First-principles data

crystal & case & theory & remark & minimum segregation energy over all sites, relative to a substitutional site in bulk HfO2 (negative if bound) [eV] \\
\hline
Si substitution for Hf at the (110) twin boundary in m-HfO2 & charge state q = 0, one solute per 1.15 nm² of boundary & r2SCAN & not checked against measurements & -1.21 \\